Computed values

1. Al1 Co2 Ru1, (110)-cut slab, ≈8 Å thick, Al → Ti substitution at the outermost Al sites: r²SCAN (remark: doubtful) density of states N(E) averaged over approximately E_F ± 0.2 eV 0.467 states/eV per atom, near-E_F spin polarization -3.28 %, maximum site-projected spin moment 1.677 Bohr magnetons
2. Cu7 Rh3 (space group C2/m, no. 12): WC density of states N(E) averaged over approximately E_F ± 0.2 eV 0.945 states/eV per atom
3. (110)-oriented Co3 Zn1 surface (space group P4/mmm, no. 123), 8.9 Å thick layer: LDA (VWN) density of states N(E) averaged over approximately E_F ± 0.2 eV 1.300 states/eV per atom, near-E_F spin polarization -68.62 %, maximum site-projected spin moment 1.850 Bohr magnetons
4. Mg4 Sb1 Sn1 (space group P4/mmm, no. 123): HSE06 density of states N(E) averaged over approximately E_F ± 0.2 eV 0.389 states/eV per atom
5. Au5 Cu1, (010)-cut slab, t_film ≈ 8 Å, surface ∥ parent {11-20}_hex, Ag replacing the outermost Au: HSE06 (remark: doubtful) density of states N(E) averaged over approximately E_F ± 0.2 eV 0.315 states/eV per atom
6. LaZnAl (space group Pnma), (100) surface, 11.5 Å film: r²SCAN density of states N(E) averaged over approximately E_F ± 0.2 eV 0.629 states/eV per atom
7. Al1 Pd1 Sr2 (space group R3m, no. 160): PBEsol density of states N(E) averaged over approximately E_F ± 0.2 eV 0.811 states/eV per atom, mean Fermi speed 3.998 10⁵ m/s
8. (110)-oriented Al2 Cu1 Pt1 Ru2 surface (space group P4/mmm, no. 123), 6.4 Å thick layer: r2SCAN+rVV10+SOC density of states N(E) averaged over approximately E_F ± 0.2 eV 1.025 states/eV per atom
9. Np (space group P4/nmm, no. 129): MS-B86bl density of states N(E) averaged over approximately E_F ± 0.2 eV 2.135 states/eV per atom
10. ordered Ba0.5Sr0.5PtGa (space group P-3m1, no. 164): PBEsol density of states N(E) averaged over approximately E_F ± 0.2 eV 0.534 states/eV per atom, G_VRH 15.33 GPa, Young's modulus (Voigt–Reuss–Hill average) 42.66 GPa, second-order elastic constant C11 114.8 GPa, second-order elastic constant C12 91.29 GPa, second-order elastic constant C13 43.09 GPa
11. (11-20)-oriented C1 Ge3 surface (space group R-3m, no. 166), 5.4 Å thick layer: r²SCAN density of states N(E) averaged over approximately E_F ± 0.2 eV 0.127 states/eV per atom
12. (001)-oriented Ni1 Ta1 surface (space group P4/nmm, no. 129), 5.8 Å thick layer: HISS+SOC density of states N(E) averaged over approximately E_F ± 0.2 eV 0.949 states/eV per atom
13. (0001)-oriented Mn surface (space group P63/mmc, no. 194), 9.9 Å thick layer: HSE06 density of states N(E) averaged over approximately E_F ± 0.2 eV 0.587 states/eV per atom
14. (010)-oriented Ni3 Pd1 surface (space group C2/m, no. 12), 7.7 Å thick layer: PBEsol density of states N(E) averaged over approximately E_F ± 0.2 eV 1.710 states/eV per atom, near-E_F spin polarization -81.34 %, maximum site-projected spin moment 0.866 Bohr magnetons
15. Ta4GaAlC2 (space group P-6m2), (11-20) surface, 4.6 Å film: PBEsol density of states N(E) averaged over approximately E_F ± 0.2 eV 0.396 states/eV per atom
16. (101)-oriented Fe4 Ru1 Zr5 surface (space group P4/mmm, no. 123), 9.3 Å thick layer: HSE06 density of states N(E) averaged over approximately E_F ± 0.2 eV 0.459 states/eV per atom, near-E_F spin polarization 3.83 %, maximum site-projected spin moment 3.154 Bohr magnetons
17. (100)-oriented Au1 Co2 V2 surface (space group P4/mbm, no. 127), 10.2 Å thick layer: r²SCAN density of states N(E) averaged over approximately E_F ± 0.2 eV 1.272 states/eV per atom
18. Na2 Ni1 O2 Rb1 (space group I4/mmm, no. 139): r²SCAN (remark: doubtful: the run may have ended in a false, metastable or unconverged electronic or spin state) density of states N(E) averaged over approximately E_F ± 0.2 eV 0.814 states/eV per atom, near-E_F spin polarization -100 %
19. (100)-oriented Au2 Cu4 Pt3 surface (space group C2/m, no. 12), 4.0 Å thick layer: r²SCAN density of states N(E) averaged over approximately E_F ± 0.2 eV 0.539 states/eV per atom
20. Pt1 Si2 Y3 Zn3, (10-10)-cut slab, film thickness ~12 Å, plane indexed on the ordered lattice, Lu replacing the outermost Y atoms: HSE06 density of states N(E) averaged over approximately E_F ± 0.2 eV 0.322 states/eV per atom
21. (0001)-oriented Ca2 Pd6 Si1 surface (space group R-3m, no. 166), 15.1 Å thick layer: HSE06 density of states N(E) averaged over approximately E_F ± 0.2 eV 0.290 states/eV per atom
22. (001)-oriented Ca4 Sr3 surface (space group I4/mmm, no. 139), 15.1 Å thick layer: PBEsol density of states N(E) averaged over approximately E_F ± 0.2 eV 1.598 states/eV per atom
23. (110)-oriented Al5 Nb1 Ni4 surface (space group P4/mmm, no. 123), 8.1 Å thick layer: r²SCAN density of states N(E) averaged over approximately E_F ± 0.2 eV 0.565 states/eV per atom
24. Nb1 Rh1, (001)-cut slab, ≈11 Å thick, Nb → Zr substitution at the outermost Nb sites: HSE06 density of states N(E) averaged over approximately E_F ± 0.2 eV 0.650 states/eV per atom
25. La2Pd2Sn, (100) film, about 12 Å thick (on the ordered crystal's own axes), with Lu for the outermost La: HSE06 density of states N(E) averaged over approximately E_F ± 0.2 eV 0.358 states/eV per atom
26. Si2C (space group I-4m2): WC density of states N(E) averaged over approximately E_F ± 0.2 eV 0.171 states/eV per atom
27. Pr1 Ru1 Si2 (space group P21/m, no. 11): PBEsol+SOC density of states N(E) averaged over approximately E_F ± 0.2 eV 2.068 states/eV per atom, maximum site-projected spin moment 1.814 Bohr magnetons, magnitude of the largest atomic orbital magnetic moment 1.651 Bohr magnetons
28. (101)-oriented Al5 Cu1 Ru4 surface (space group P4/m, no. 83), 11.0 Å thick layer: vdW-DF2 density of states N(E) averaged over approximately E_F ± 0.2 eV 0.434 states/eV per atom
29. BaLa3 (space group P4/mmm), (110) surface, 13.1 Å film: HISS density of states N(E) averaged over approximately E_F ± 0.2 eV 1.478 states/eV per atom
30. (110)-oriented In1 Ru1 Sc2 surface (space group P4/mmm, no. 123), 6.9 Å thick layer: PBEsol density of states N(E) averaged over approximately E_F ± 0.2 eV 0.906 states/eV per atom
31. (10-10)-oriented Co2 Ga2 Ge1 surface (space group P-3m1, no. 164), 6.8 Å thick layer: HISS+SOC (remark: doubtful: the cells may be in different spin or electronic states, so their differences needn't come from the stated change) density of states N(E) averaged over approximately E_F ± 0.2 eV 0.413 states/eV per atom
32. (110)-oriented Ru1 Ta2 surface (space group P4/mmm, no. 123), 4.5 Å thick layer: r2SCAN+D3(BJ) (remark: doubtful) density of states N(E) averaged over approximately E_F ± 0.2 eV 0.916 states/eV per atom